{"compound": "ZrNi3Zn2", "space_group": "P-3m1, #164", "system": "(10-10) facet, 3.6 Å film", "method": "r2SCAN+rVV10", "calculated bandgap [eV]": 0.00}
{"compound": "D022 niobium trialuminide", "system": "Ag(Al) center (site 1 of 2), 1 in 27", "method": "DFT-PBEsol", "density of states within about 0.4 eV of the Fermi energy [states/eV per atom]": 0.275}
{"compound": "TiV3", "space_group": "Cmcm, #63", "method": "PET-OMAD-S (machine-learned potential)", "V/N [Å³/atom]": 13.8}
{"compound": "Zr2Sn3S3Se7", "space_group": "Cm, #8", "system": "2D sheet, 1 layer", "method": "rVV10", "energy of cleavage [J m-2]": 0.34}
{"compound": "Zr3CoGe2", "space_group": "Pnma, #62", "system": "(001) facet, 5.2 Å film", "method": "DFT-HSE06", "density of states within about 0.2 eV of the Fermi energy [states/eV per atom]": 0.555}
{"compound": "VSn2TaSe8", "space_group": "P2/m, #10", "system": "Te(Se) center (next to 1 Sn and 2 Ta), 1 in 16", "method": "rVV10", "substitution energy [eV]": 0.41}
{"compound": "high-pressure clinoenstatite (MgSiO3)", "space_group": "C2/c", "system": "Bi substituting for Si, 1 in 8", "method": "DFT-r2SCAN", "cell spin magnetic moment [μB]": 1, "largest local magnetic moment (spin contribution) [μB]": 0.268}
{"compound": "Au2Cu", "space_group": "Pnma, #62", "system": "(010) facet, 4.0 Å film", "method": "DFT-r2SCAN", "remark": "doubtful: it includes the strain energy of another functional's geometry", "surface formation energy [J m-2]": 1.17}
{"compound": "SiAsS", "space_group": "P-1", "method": "DFT (LDA)", "mh* (harmonic average over directions) [m0]": 1.227}
{"compound": "TaNbCo8Al2", "space_group": "P3m1", "system": "neutral Al vacancy (next to 3 Al, 12 Co and 1 Ta), 36-atom cell", "method": "DFT-r2SCAN", "mean radial shift ⟨Δr⟩ of the defect's first neighbours (negative if inward) [Å]": -0.027, "maximum host-atom displacement Δr_max [Å]": 0.212}
{"compound": "Mg2Au3Bi", "space_group": "P4/mmm", "system": "Ge substituting for Bi, 1 in 4", "method": "r2SCAN+SOC", "remark": "doubtful: it includes the strain energy of another functional's geometry", "substitution energy [eV]": 0.42}
{"compound": "ordered In0.6Ga0.4P", "space_group": "C2, #5", "system": "(100) facet, 18.0 Å film", "method": "DFT-r2SCAN", "avg. NN distance rNN [Å]": 2.422, "film thickness measured between the outermost atomic centers [Å]": 18.24, "min. internuclear distance [Å]": 2.237}
{"compound": "ordered AlP0.5As0.5", "space_group": "Pca21, #29", "method": "PET-OMat-S (machine-learned potential)", "G_Hill [GPa]": 44.54, "Young's modulus E in the Hill approximation [GPa]": 110.8, "νH": 0.243, "theoretical Vickers hardness (Hv, empirical model) [GPa]": 6.725, "longitudinal sound speed in the polycrystalline material [km/s]": 6.339, "isotropic aggregate VS [km/s]": 3.692}
{"compound": "ScAsTe", "space_group": "P4/nmm, #129", "method": "DFT-r2SCAN", "density of states within about 0.4 eV of the Fermi energy [states/eV per atom]": 0.297}
{"compound": "Zn4Se5O3", "space_group": "P-43m", "method": "MACE-MPA-0 (machine-learned potential)", "formation energy per atom [eV/atom]": 0.01}
{"compound": "Sc3NiAu2", "space_group": "P31m, #157", "method": "DFT-r2SCAN", "a [Å]": 8.107, "c-axis length [Å]": 11.55}
{"compound": "ZnIn2GeN4", "space_group": "I-42m", "system": "(100) surface, 7.1 Å film", "method": "DFT (LDA)", "remark": "doubtful: it includes the strain energy of another functional's geometry", "surface formation energy [J m-2]": 2.66}
{"compound": "Pb2SnSSe2", "space_group": "Imm2, #44", "system": "(100) facet, 4.2 Å film", "method": "N12", "VBM depth below vacuum [eV]": 4.40}
{"compound": "BaSrBi4O8", "space_group": "Cm, #8", "method": "DFT (LDA)", "remark": "doubtful: it includes the strain energy of another functional's geometry", "alloy formation enthalpy from the C2/m parent compounds SrBi2O4 and BaBi2O4 [meV atom⁻¹]": 3.704}
{"compound": "RuCo5Al6", "space_group": "Cmmm, #65", "method": "DFT-HSE06", "density of states within about 0.4 eV of the Fermi energy [states/eV per atom]": 0.138}
{"compound": "tungsten ditelluride (WTe2)", "system": "2D sheet", "method": "DFT-PBEsol", "VBM depth below vacuum [eV]": 4.75}
{"compound": "Cr2FeAl", "space_group": "F-43m", "method": "v2-sregTM", "remark": "doubtful", "density of states within about 0.4 eV of the Fermi energy [states/eV per atom]": 0.781, "spin polarization near the Fermi level [%]": -87.29, "largest local magnetic moment (spin contribution) [μB]": 1.644}
{"compound": "tin monosulfide (SnS)", "space_group": "Cmc21, #36", "system": "2D sheet, 1 layer", "method": "rVV10", "CBM depth below vacuum [eV]": 3.24, "measured": "SnS (Pnma): electron affinity = 3.65 eV (single crystal, 300 K, XPS and IPES)"}
{"compound": "Hf2TiVTe8", "space_group": "C2/m, #12", "method": "v2-sregTM", "calculated bandgap [eV]": 0.00}